Calculated properties

With r²SCAN, we obtain for Sc2O3 (space group R-3c) an adhesion work on the Ag(001) surface (r2SCAN meta-GGA) of 0.67 J/m2, an interfacial energy with Ag(001) (r2SCAN) of 2.01 J/m2 and a r2SCAN wetting ratio with Ag(001) of 0.33.